crystal  space group  case  theory  WF [eV]
Lu2Co3Al  R-3m  (0001) surface  r²SCAN  3.1
V4Al5  C2/m  (310) surface  r²SCAN  4.4
ThAl3  P63/mmc  (10-11) surface  r²SCAN  4.0
FeSbTe  P21/c  (11-1) surface  r²SCAN  4.8
Hf3Rh4  R-3  (14-50) surface  r²SCAN  4.4
YMg2Au3  P-3m1  (11-20) surface  r²SCAN  3.8
Zr3Co  P-3m1  (10-13) surface  r²SCAN  3.5
ScC  Pnma  (001) surface  GGA-PBEsol  3.3
Lu3Cu3Ga8  Immm  (100) surface  r²SCAN  4.3
L12-ordered AgAu3  -  (110) surface  r²SCAN  4.8
antiperovskite Ti3TlN  -  (110) surface  r²SCAN  3.7
ZrNb5C4  C2/m  (100) surface  r²SCAN  4.2